Calculated properties

At the ωB97M-V/C-PCM//B3LYP-D4 level, H2O2-mediated oxidation of the silicon model compound Si(SiH3)F2–H at the Si–H bond in aqueous solution (3 further explicit waters, etchant at 1 mol/L, multistep oxidation) (remark: this method missed its lab check) shows a Gibbs energy of the reactant complex relative to the separated reactants (25 °C) of 23.6 kJ/mol, a Gibbs energy of the first transition state relative to the separated reactants (Si-O forms and H transfer, 25 °C) of 39.4 kJ/mol, a Gibbs energy of the intermediate relative to the separated reactants (adduct, 25 °C) of 40.5 kJ/mol and a Gibbs energy of the product complex relative to the separated reactants (25 °C) of -437.4 kJ/mol.
At the DLPNO-CCSD(T)/CBS//B3LYP-D4 plus ωB97M-V/SMD solvation level, the aqueous cleavage of the Si-O bond of Si(OSiH3)F2-OSiH3 (a cluster model of SiO2) by HF2⁻ (3 further explicit waters, etchant at 1 mol/L, associative path) (remark: this method missed its lab check) shows a Gibbs energy of the reactant complex relative to the separated reactants (25 °C) of 26.4 kJ/mol, a Gibbs energy of the first intermediate relative to the separated reactants (adduct, 25 °C) of 6.1 kJ/mol, a Gibbs energy of the second transition state relative to the separated reactants (Si-F forms and 3 H transfers, 25 °C) of 38.3 kJ/mol, a Gibbs energy of the second intermediate relative to the separated reactants (adduct, 25 °C) of 5.5 kJ/mol, a Gibbs energy of the third intermediate relative to the separated reactants (adduct, 25 °C) of 3.4 kJ/mol and a Gibbs energy of the third transition state relative to the separated reactants (Si-O breaks, 25 °C) of 9.4 kJ/mol.
At the LC-ωPBE-D3(BJ)/SMD//B3LYP-D4 level, the aqueous cleavage of the In-N bond of [In(OH)3-NH2]⁻ (a cluster model of InN in an alkali) by HF with H3O⁺ (3 further explicit waters, etchant at 1 mol/L, its parts already together, a path on which the metal first binds the new group) (remark: this method missed its lab check; includes the metal's uptake of water; the metal may hold too few waters) shows a Gibbs energy of the reactant complex relative to the separated reactants (25 °C) of -166.7 kJ/mol, a Gibbs energy of the first transition state relative to the separated reactants (In-F forms, 25 °C) of -138.8 kJ/mol, a Gibbs energy of the intermediate relative to the separated reactants (with the bond whole and a new group other than water on the metal, 25 °C) of -172.4 kJ/mol, a Gibbs energy of the second transition state relative to the separated reactants (In-N breaks, 25 °C) of -123.1 kJ/mol and a Gibbs energy of the product complex relative to the separated reactants (25 °C) of -155.9 kJ/mol.
According to PBE0-D3(BJ)/SMD//B3LYP-D4, the aqueous cleavage of the Ge-O bond of GeH2(GeH3)-OH (a cluster model of germanium) by H2O2 (keeping its O-O bond) (3 further explicit waters, etchant at 1 mol/L, associative path) (remark: this method missed its lab check) has a Gibbs energy of the reactant complex relative to the separated reactants (25 °C) of 15.8 kJ/mol, a Gibbs energy of the intermediate relative to the separated reactants (adduct, 25 °C) of 91.9 kJ/mol and a Gibbs energy of the product complex relative to the separated reactants (25 °C) of 18.9 kJ/mol.
At the LC-ωPBE-D3(BJ)/SMD//B3LYP-D4 level, the aqueous oxidation of the Si-H bond of Si(OH)-H on an edge of a ten-atom cage cut from silicon and capped with H, as on a (100) face (a cluster model of silicon) by HO2⁻ (3 further explicit waters, etchant at 1 mol/L, multistep oxidation) (remark: this method missed its lab check) shows a Gibbs energy of the reactant complex relative to the separated reactants (25 °C) of -9.0 kJ/mol, a Gibbs energy of the first transition state relative to the separated reactants (Si-O forms, 25 °C) of 26.8 kJ/mol, a Gibbs energy of the intermediate relative to the separated reactants (adduct, 25 °C) of 11.0 kJ/mol, a Gibbs energy of the second transition state relative to the separated reactants (H-O forms, Si-H breaks, O-O breaks and H transfer, 25 °C) of 72.3 kJ/mol and a Gibbs energy of the product complex relative to the separated reactants (25 °C) of -451.2 kJ/mol.
At the PBE0-D3(BJ)/SMD//B3LYP-D4 level, Ga–Sb bond cleavage in Ga(OH)2(H2O)-SbH2 (a cluster model of GaSb) by OH⁻ in aqueous solution (3 further explicit waters, etchant at 1 mol/L, hydrolysis) (remark: this method missed its lab check; includes the metal's uptake of water; the metal may hold too few waters) shows a Gibbs energy of the reactant complex relative to the separated reactants (25 °C) of -49.2 kJ/mol, a Gibbs energy of the first transition state relative to the separated reactants (Ga-O forms and Ga-Sb breaks, 25 °C) of 26.2 kJ/mol, a Gibbs energy of the intermediate relative to the separated reactants (with the bond broken and no new group other than water on the metal, 25 °C) of 13.1 kJ/mol, a Gibbs energy of the second transition state relative to the separated reactants (H transfer, 25 °C) of 23.6 kJ/mol and a Gibbs energy of the product complex relative to the separated reactants (25 °C) of -34.5 kJ/mol.
According to DLPNO-CCSD(T)/CBS//B3LYP-D4 plus ωB97M-V/SMD solvation, aqueous-phase acidic hydrolysis of the silicon–nitrogen bond by H3O⁺ in silicon nitride modeled as the Si(NH2)F2-NH2 cluster (3 further explicit waters, etchant at 1 mol/L, associative path) (remark: this method missed its lab check) has a Gibbs energy of the reactant complex relative to the separated reactants (25 °C) of 31.1 kJ/mol, a Gibbs energy of the first intermediate relative to the separated reactants (adduct, 25 °C) of -17.0 kJ/mol, a Gibbs energy of the second transition state relative to the separated reactants (H transfer, 25 °C) of -13.5 kJ/mol, a Gibbs energy of the second intermediate relative to the separated reactants (adduct, 25 °C) of -19.7 kJ/mol, a Gibbs energy of the third intermediate relative to the separated reactants (adduct, 25 °C) of -20.6 kJ/mol and a Gibbs energy of the fourth intermediate relative to the separated reactants (adduct, 25 °C) of -74.1 kJ/mol.
According to ωB97M-V/C-PCM//B3LYP-D4, Mo–O bond cleavage in MoO2(OH)-OMoO2OH (a cluster model of MoO3) by HCl in aqueous solution (3 further explicit waters, etchant at 1 mol/L, its parts already together, a path on which the metal first binds the new group) (remark: this method missed its lab check; includes the metal's uptake of water; the metal may hold too few waters; forms with a further bridge, which can be much lower, were left out) has a Gibbs energy of the reactant complex relative to the separated reactants (25 °C) of 9.8 kJ/mol, a Gibbs energy of the first transition state relative to the separated reactants (Mo-Cl forms, 25 °C) of 9.7 kJ/mol, a Gibbs energy of the first intermediate relative to the separated reactants (with the bond whole and a new group other than water on the metal, 25 °C) of -41.2 kJ/mol, a Gibbs energy of the second transition state relative to the separated reactants (H transfer, 25 °C) of 13.1 kJ/mol, a Gibbs energy of the second intermediate relative to the separated reactants (with the bond whole and a new group other than water on the metal, 25 °C) of 9.8 kJ/mol and a Gibbs energy of the third transition state relative to the separated reactants (Mo-O breaks, 25 °C) of 62.8 kJ/mol.
At the ωB97M-V/C-PCM//B3LYP-D4 level, B–O bond cleavage in B(OH)F-OSi(OH)3 (a borosilicate glass cluster model) by HF2⁻ in aqueous solution (3 further explicit waters, etchant at 1 mol/L, associative path) (remark: this method missed its lab check) shows a Gibbs energy of the reactant complex relative to the separated reactants (25 °C) of 11.1 kJ/mol, a Gibbs energy of the first transition state relative to the separated reactants (B-F forms, 25 °C) of 31.8 kJ/mol, a Gibbs energy of the intermediate relative to the separated reactants (adduct, 25 °C) of -24.2 kJ/mol, a Gibbs energy of the second transition state relative to the separated reactants (B-O breaks and 2 H transfers, 25 °C) of 29.3 kJ/mol and a Gibbs energy of the product complex relative to the separated reactants (25 °C) of -44.3 kJ/mol.
According to ωB97M-V/SMD//B3LYP-D4, nucleophilic cleavage of the Ge–H bond in Ge(GeH3)2F–H (a cluster model for Ge) by the F⁻ anion in aqueous media (3 further explicit waters, etchant at 1 mol/L, associative path) (remark: this method missed its lab check) has a Gibbs energy of the reactant complex relative to the separated reactants (25 °C) of 32.0 kJ/mol, a Gibbs energy of the intermediate relative to the separated reactants (adduct, 25 °C) of 21.3 kJ/mol and a Gibbs energy of the second transition state relative to the separated reactants (Ge-H breaks and H transfer, 25 °C) of 159.4 kJ/mol.
At the PBE0-D3(BJ)/SMD//B3LYP-D4 level, aqueous silicon–silicon bond oxidation in the Si(OH)2F–SiH3 cluster model of Si with peracetic acid as the oxidizer (3 further explicit waters, etchant at 1 mol/L, multistep oxidation) (remark: this method missed its lab check) shows a Gibbs energy of the reactant complex relative to the separated reactants (25 °C) of 12.1 kJ/mol, a Gibbs energy of the first transition state relative to the separated reactants (Si-O forms and 2 H transfers, 25 °C) of 46.7 kJ/mol, a Gibbs energy of the intermediate relative to the separated reactants (adduct, 25 °C) of 44.8 kJ/mol, a Gibbs energy of the second transition state relative to the separated reactants (Si-O forms, Si-Si breaks, O-O breaks and H transfer, 25 °C) of 51.8 kJ/mol and a Gibbs energy of the product complex relative to the separated reactants (25 °C) of -519.2 kJ/mol.
At the ωB97M-V/C-PCM//B3LYP-D4 level, the rupture of the Si–N linkage of Si(NHSiH3)2(OH)-NHSiH3, a molecular model of silicon nitride, by F⁻ together with NH4⁺ in aqueous medium (3 further explicit waters, etchant at 1 mol/L, its parts already together, associative path) (remark: this method missed its lab check) shows a Gibbs energy of the reactant complex relative to the separated reactants (25 °C) of 20.6 kJ/mol, a Gibbs energy of the first transition state relative to the separated reactants (Si-F forms, 25 °C) of 90.0 kJ/mol, a Gibbs energy of the intermediate relative to the separated reactants (adduct, 25 °C) of 18.2 kJ/mol, a Gibbs energy of the second transition state relative to the separated reactants (Si-N breaks, 25 °C) of 23.1 kJ/mol and a Gibbs energy of the product complex relative to the separated reactants (25 °C) of 3.1 kJ/mol.
At the LC-ωPBE-D3(BJ)/SMD//B3LYP-D4 level, the aqueous cleavage of the Ge-Si bond of GeH(SiH3)(OH)-SiH3 (a cluster model of SiGe) by HF2⁻ (3 further explicit waters, etchant at 1 mol/L, direct path with no adduct) (remark: this method missed its lab check) shows a Gibbs energy of the reactant complex relative to the separated reactants (25 °C) of 22.8 kJ/mol, a Gibbs energy of the transition state relative to the separated reactants (Ge-F forms, Ge-Si breaks and H transfer, 25 °C) of 156.0 kJ/mol and a Gibbs energy of the product complex relative to the separated reactants (25 °C) of 1.8 kJ/mol.
At the ωB97M-V/C-PCM//B3LYP-D4 level, Ge-Ge cleavage by HF2⁻(aq) in SiGe modeled as the Ge(GeH3)(SiH3)(OH)-GeH3 cluster (3 further explicit waters, etchant at 1 mol/L, direct path with no adduct) (remark: this method missed its lab check) shows a Gibbs energy of the reactant complex relative to the separated reactants (25 °C) of 26.1 kJ/mol, a Gibbs energy of the first intermediate relative to the separated reactants (with the bond broken and a new group on the center, 25 °C) of 113.0 kJ/mol, a Gibbs energy of the second transition state relative to the separated reactants (Ge-F forms and 3 H transfers, 25 °C) of 151.1 kJ/mol, a Gibbs energy of the second intermediate relative to the separated reactants (with the bond broken and a new group on the center, 25 °C) of 130.7 kJ/mol, a Gibbs energy of the third transition state relative to the separated reactants (2 H transfers, 25 °C) of 140.2 kJ/mol and a Gibbs energy of the product complex relative to the separated reactants (25 °C) of 34.4 kJ/mol.
At the ωB97M-V/SMD//B3LYP-D4 level, the aqueous cleavage of the Si-Si bond of SiF3-SiH3 (a cluster model of silicon) by water (3 further explicit waters, in pure water, associative path) (remark: this method missed its lab check) shows a Gibbs energy of the reactant complex relative to the separated reactants (25 °C) of 20.5 kJ/mol, a Gibbs energy of the first transition state relative to the separated reactants (Si-O forms and H transfer, 25 °C) of 48.4 kJ/mol, a Gibbs energy of the intermediate relative to the separated reactants (adduct, 25 °C) of 19.4 kJ/mol, a Gibbs energy of the second transition state relative to the separated reactants (Si-Si breaks and 3 H transfers, 25 °C) of 99.2 kJ/mol and a Gibbs energy of the product complex relative to the separated reactants (25 °C) of -90.9 kJ/mol.
At the r²SCAN-D4/SMD//B3LYP-D4 level, the aqueous cleavage of the Si-N bond of Si(OH)3-NHSiH3 (a cluster model of silicon nitride) by acetic acid (3 further explicit waters, etchant at 1 mol/L, associative path) (remark: this method missed its lab check) shows a Gibbs energy of the reactant complex relative to the separated reactants (25 °C) of 12.2 kJ/mol, a Gibbs energy of the first transition state relative to the separated reactants (Si-O forms, 25 °C) of 42.2 kJ/mol, a Gibbs energy of the intermediate relative to the separated reactants (adduct, 25 °C) of 14.8 kJ/mol, a Gibbs energy of the second transition state relative to the separated reactants (Si-N breaks, 25 °C) of 32.3 kJ/mol and a Gibbs energy of the product complex relative to the separated reactants (25 °C) of -4.9 kJ/mol.